Calculated properties

## Au1 Br4 Cs2 (I4/mmm)
GGA-PBEsol results
volume: 36.4 Å³/atom